{"formula": "Zr₈Cu", "sg": "I4/mmm, No. 139", "xc": "MEAM (force field)", "elastic constant C44 [GPa]": 53.87, "Poisson's ratio (Hill average)": 0.328, "longitudinal speed of sound in a polycrystal [km/s]": 4.688, "transverse speed of sound in a polycrystal [km/s]": 2.370, "elastic Debye temperature [K]": 282.7}